DFT results

Crystal & Space group & Case & Theory & Remark & Result & measured \\
\hline
ScNbGe & I4/mmm & (001) surface, 14.8 Å film & r2SCAN+SOC & - & theoretical band gap 0.00 eV & - \\
Mn$_3$Pt$_{12}$Ga & P4/mmm & - & MACE-MPA-0 (machine-learned potential) & - & formation energy -0.39 eV/atom & - \\
Zr3PtPd2Al3 & P-62m & (10-10) surface, 11.9 Å film & WC & - & density of states within about 0.2 eV of the Fermi energy 0.733 states/eV per atom & - \\
Fe$_5$Co$_3$Pd$_2$ & P4/mmm & (110) facet, 7.7 Å thin film & DFT (PBEsol) & - & γ$_{surf}$ 2.42 J/m² & - \\
InBiS$_2$ & C2/m & (010) facet, 9.3 Å thin film & HISS & - & theoretical band gap 0.45 eV & - \\
RaSr$_2$F$_6$ & I4/mmm & - & r2SCAN+rVV10 & - & electron effective mass 0.58 m₀ & - \\
PtCuTe4 & P2/m & Ag substituting for Cu, 1 in 8 & DFT (PBEsol) & - & density of states within about 0.4 eV of the Fermi energy 0.519 states/eV per atom & - \\
kesterite Cu2ZnSnSe4 & I-4 & Hf substituting for Cu (site 1 of 2), 1 in 10 & r2SCAN+rVV10+SOC & doubtful: it includes the strain energy of another functional's geometry & substitution energy 0.04 eV & - \\
InAl$_2$P$_3$ & P3m1 & neutral point defect V$_{P}$ (site 4 of 6), cell size N$_{atoms}$ = 48 & DSH & doubtful & cell spin magnetic moment 0.500 μB; largest local spin magnetic moment μ$_{spin}$ 0.065 μB & - \\
PtPd$_5$ & C2/m & (010) facet, 12.4 Å thin film & r2SCAN meta-GGA & - & theoretical band gap 0.00 eV & - \\
SrSnO$_3$ & Imma & point defect Ir$_{Sr}$, 1 out of 8 & DD-PBE0 & - & theoretical largest gap near E$_F$ 2.373 eV; theoretical electronic gap between occupied and empty levels 2.373 eV; cell spin magnetic moment 3 μB & undoped SrSnO3 (perovskite, Pnma): optical gap 4.06 eV \\
W$_5$Mo$_4$ & - & (100) film, approx. thickness 9 Å, Ta instead of the outermost W & BLYP & doubtful & density of states within about 0.2 eV of the Fermi energy 0.878 states/eV per atom & - \\
A-type Y2O3 & - & Mn substituting for Y, 1 in 12 & DFT (PBEsol) & - & cell spin magnetic moment 4 μB; largest local spin magnetic moment μ$_{spin}$ 2.975 μB & - \\
Ga$_4$AlN$_3$P$_2$ & C2 & - & GW (G₀W₀@PBEsol) & - & theoretical direct band gap 2.345 eV & - \\
TaCoCuAl & F$\bar{4}$3m & (110) facet, 8.4 Å thin film & HISS+SOC & - & work function 4.69 eV & - \\
Pt$_2$Ni$_5$Ga$_2$ & C2/m & (100) facet, 10.5 Å thin film & HSE06 hybrid DFT & doubtful: it includes the strain energy of another functional's geometry & γ$_{surf}$ 2.09 J/m² & - \\
RuIr$_4$Co$_3$ & P4/mmm & - & PET-OMat-S (machine-learned potential) & - & minimum optical phonon frequency ω$_{min}$ at the Γ point (imaginary modes negative) 67.48 cm⁻¹ & - \\
Ti$_3$Ru & Fm$\bar{3}$m & point defect Ta$_{Ti}$ (next to 4 Ru and 4 Ti), 1 out of 24 & DFT (PBEsol) & doubtful: the cells may be in different spin or electronic states, so their differences needn't come from the stated change & substitution energy 0.00 eV & - \\
VCl$_3$ & P$\bar{3}$1m & - & r2SCAN+D3(BJ) & - & largest local spin magnetic moment μ$_{spin}$ 1.815 μB & - \\
Mg3Cd2HgS6 & P3m1 & Ga substituting for Hg, 1 in 4 & DFT (PBEsol) & doubtful: the moment doesn't fit the electron count, so bands are partly filled on this k-mesh & cell spin magnetic moment 0.554 μB; largest local spin magnetic moment μ$_{spin}$ 0.038 μB & - \\
Ru$_8$PtRh$_3$ & P$\bar{1}$ & middle impurity pair & HSE06 hybrid DFT & doubtful: it includes the strain energy of another functional's geometry & pairwise interaction energy ΔE$_{int}$ (positive = repulsive) -0.019 eV & - \\
Mo$_3$Ir & Pm$\bar{3}$n & point defect Ta$_{Mo}$, with 16.7% tantalum & HSE06 hybrid DFT & - & density of states within about 0.4 eV of the Fermi energy 0.798 states/eV per atom & - \\
ramsdellite-type TiO$_2$ & - & point defect Re$_{Ti}$, 1 out of 8 & DFT-LDA & - & cell spin magnetic moment 3.001 μB; largest local spin magnetic moment μ$_{spin}$ 1.972 μB & - \\
ordered Cd$_{0.2}$Hg$_{0.8}$Se$_{0.4}$Te$_{0.6}$ & I$\bar{4}$m2 & - & rMS-RPBEl & doubtful: it includes the strain energy of another functional's geometry & formation energy -0.23 eV/atom & - \\
ordered InP$_{0.5}$As$_{0.5}$ & Pm & neutral point defect In$_{P}$ (site 2 of 3), 24-atom supercell, elemental reference states & r2SCAN+rVV10 & doubtful: it includes the strain energy of another functional's geometry & energy of formation 2.23 eV & - \\
SrHf$_2$N$_3$ & Immm & neutral point defect V$_{Sr}$, 30-atom supercell, elemental reference states & r2SCAN+SOC & doubtful: it includes the strain energy of another functional's geometry & energy of formation 1.36 eV & - \\
6H-BaRuO3 & P63/mmc & K substituting for Ba (site 1 of 2), 1 in 6 & HSE06 hybrid DFT & - & substitution energy 3.50 eV & - \\
Li$_3$ScB$_2$O$_6$ & P2$_1$/c & point defect F$_{O}$ (site 3 of 3), 1 out of 24 & DD-RSH-CAM & - & theoretical largest gap near E$_F$ 6.688 eV; theoretical electronic gap between occupied and empty levels 2.140 eV; cell spin magnetic moment 1 μB; largest local spin magnetic moment μ$_{spin}$ 0.606 μB & - \\
Ni5SnAs2 & Immm & - & WC & - & density of states within about 0.2 eV of the Fermi energy 0.695 states/eV per atom & - \\
AgBSe2 & P-1 & sheet, 1 layer & HSE06+D3 & - & energy of cleavage 0.16 J/m² & - \\
LaAuIn$_5$ & P4/mmm & point defect Cd$_{In}$ (12-fold site), 1 out of 20 & SG4 & - & density of states within about 0.4 eV of the Fermi energy 0.444 states/eV per atom & - \\
Fe5Co6Al & - & (001) film, about 12 Å thick ({110} on the underlying cubic axes), with Ir for the outermost Co & r2SCAN meta-GGA & - & work function 5.11 eV & - \\